Calculated properties

[rev-vdW-DF2] F substitutional at the Se site of freestanding single-layer 1T-SnSe2 (remark: a shallow level, mostly set by the cell's size; depends on the cell's size; such values missed their lab check): E(0/+1) - E_VBM = 0.39 eV, E_CBM - E(0/+1) = 0.33 eV, ε(+1/0) vs. vacuum = -5.79 eV
[CCSD(T)//ωB97X-D3(BJ)] the gas-phase dissociation Si(vinyl)F3 → SiF3 + C2H3 (remark: not checked against measurements): bond dissociation energy (BDE) at 0 K = 4.64 eV
[r2SCAN-D4//ωB97X-D3(BJ)] gas-phase dissociative electron attachment e⁻ + Mo(dmae) → Mo⁻ + dmae, dmae: 2-dimethylaminoethoxo (remark: not checked against measurements): 0 K thermochemical limit for the reaction = 2.67 eV
[r2SCAN+rVV10] tetragonal (P42/nmc) phase of ZrO2 doped with Sc on 6.25% of cation sites, with 1.56% of the O sites vacant for charge compensation, coherent with the (001) plane of the polar phase at -1% biaxial strain, in its own most stable orientation, one SQS supercell (Zr30Sc2O63): mass density ρ = 5.990 g/cm³, effective polar phonon frequency = 228 cm-1
[r2SCAN+rVV10] 5-coordinate surface site on α-AlF3(01-12), reaction Al* + 3 F* + 3 HCl(g) → Al vacancy + AlCl3(g) + 3 HF(g) at a top Al atom (originally bonded to 5 F), 1.92 nm² surface cell (remark: this method missed its lab check on which materials etch): overall reaction energy per atom removed = 6.37 eV
[rev-vdW-DF2] reaction Ti(CH3CH(CH3)O)2(NH)* → Ti(CH3CH(CH3)O)2* + NH* on N/Ti-terminated TiN(100) (remark: this method missed its lab check): transition-state energy relative to the adsorbed reactant = 2.40 eV
[r2SCAN on r2SCAN+rVV10 geometries] free-standing (100) slab of polar orthorhombic (Pca21) ZrO2 with 6 cation layers, polar axis: c, supercell: 1×2 (51 Å²), surfaces: bare, defects per supercell: 1 Sr_Zr + 1 V_O, dopant position: second cation layer (remark: the same calculation in r2SCAN+rVV10 missed its lab check; includes a move of the O vacancy to the surface; the doped film is only metastable with the dopants in the middle): segregation energy from the film's middle (negative if favorable) = -0.584 eV per Sr
[rev-vdW-DF2] β-Si3N4(0001) with 6.0 NH2 and 6.0 NH per nm², band of the scissor of NH2 bonded to Si (9 modes per cell), 1.5 nm² cell (remark: such values missed their lab check in r2SCAN+rVV10): intensity-weighted harmonic frequency ΣI_iω_i/ΣI_i = 1490 cm-1